crystal	functional	remark	adsorption energy from the free atom, once it has entered or rearranged the surface [eV]
a single Ru adatom at a B step (with a triangular microfacet) of Au(111)	r2SCAN+rVV10	this method missed its lab check on metal adatoms; probably depends on the cell's size; one such structure, met by chance	-4.458
a single Pt adatom on bare monoclinic ZrO2(-111)	r2SCAN+rVV10	this method missed its lab check on metal adatoms; one such structure, met by chance	-3.939
single W adatom on the Cu_0.75Co_0.25 top layer of Cu(111)	GGA-PBEsol	the same calculation in r2SCAN+rVV10 missed its lab check on metal adatoms; the added element's arrangement is assumed; one such structure, met by chance	-7.297